Crystal	Space group	System	Method	Remark	Result
freestanding (101)-oriented ZrO$_2$ thin film 8 cation layers thick, cut from the ferroelectric orthorhombic Pca2_1 phase	-	polar axis c, at +3% biaxial strain, with 1 × (OH⁻ added on the positive face and H⁺ added on the negative face) per 39 Å² cell	r2SCAN+rVV10	not checked against measurements	surface energy per unit area (mean of both faces, relative to the equally strained crystal and free H2O at 0 K) 1.38 J m-2; energy relative to the bulk monoclinic (P21/c) phase without strain and free H2O at 0 K 521.4 meV per cation; relative energy of the identically strained bulk counterpart (unstrained monoclinic P21/c bulk taken as zero) 97.3 meV per cation; ΔE per surface charge pair added by H$_2$O uptake, vs. the bare slab (negative if favorable) -2.421 eV
a free-standing (011) film of 8 cation layers cut from polar orthorhombic (Pca21) Hf0.5Zr0.5O2	-	polar axis c, Hf and Zr in alternate planes, at -3% biaxial strain, with 1 × (OH⁻ added on the positive face and H⁺ added on the negative face) per 35 Å² cell	one-shot HSE06 on r2SCAN+rVV10 orbitals and geometries	not checked against measurements	surface energy per unit area (mean of both faces, relative to the equally strained crystal and free H2O at 0 K) 1.05 J m-2; energy relative to the bulk monoclinic (P21/c) phase without strain and free H2O at 0 K 428.8 meV per cation; relative energy of the identically strained bulk counterpart (unstrained monoclinic P21/c bulk taken as zero) 141.1 meV per cation
freestanding (111)-oriented HfO$_2$ thin film 4 cation layers thick, cut from the ferroelectric orthorhombic Pca2_1 phase	-	polar axis c, 1×2 cell, with 1 × (O²⁻ added on the positive face and O²⁻ taken off on the negative face) per 90 Å² cell	LDA on r2SCAN+rVV10 geometries	not checked against measurements	surface energy per unit area (mean of both faces) 1.58 J m-2; total energy relative to the bulk m-phase (P21/c) 604.0 meV per cation; bulk energy of the parent phase with respect to monoclinic P21/c bulk 48.6 meV per cation; ΔE per added surface charge pair vs. the bare slab (ΔE < 0 is favorable) -0.534 eV; vacuum level step across the film (positive-polarization side minus negative-polarization side) 0.32 eV
unsupported (0001) slab of corundum-type α-Al$_2$O$_3$ (space group R$\bar{3}$c) containing 8 cation layers	-	indexed on a 4.8 × 4.8 × 13.0 Å cell, at -2% biaxial strain, bare	PBEsol on r2SCAN+rVV10 geometries	not checked against measurements	surface energy per unit area (mean of both faces, relative to the equally strained crystal) 2.11 J m-2; energy relative to the bulk α (corundum, R-3c) phase without strain 357.8 meV per cation; energy of the equally strained crystal that it was cut from relative to the bulk α (corundum, R-3c) phase without strain 49.0 meV per cation; vacuum-level difference ΔE$_{vac}$ between the two sides (absolute value) 0.00 eV
a free-standing (100) film of 6 cation layers cut from rutile (P42/mnm) TiO2	-	2×2 cell, with 3 H2O taken up on each face per 54 Å² cell	one-shot HSE06 on r2SCAN+rVV10 orbitals and geometries	the same calculation in r2SCAN+rVV10 missed its lab check	surface energy per unit area (mean of both faces, relative to the crystal and free H2O at 0 K) -0.01 J m-2; energy of adsorption on the initially bare film, per H$_2$O (negative when energetically favoured) -0.860 eV
Ru (20$\bar{2}$3) surface	P6$_3$/mmc, no. 194	unreconstructed, terrace ending in a close pair of planes, vicinal to (10-11), second lowest-energy edge termination in PBEsol, whose least coordinated atom is Ru with 7 neighbours	LDA on rescaled PBEsol geometries	not checked against measurements	surface energy per unit area 3.74 J m-2
Al$_3$Sc intermetallic	-	(2 2 3) face, L12 structure, unreconstructed, vicinal to (111), second lowest-energy edge termination in PBEsol at midway chemical potentials, whose least coordinated atom is Al with 7 neighbours, with 0.33 fewer Sc atoms per period than the crystal and its terraces would have	r2SCAN+rVV10 on rescaled PBEsol geometries	not checked against measurements	surface energy per unit area (chemical potentials midway between the pure elements' limits) 1.70 J m-2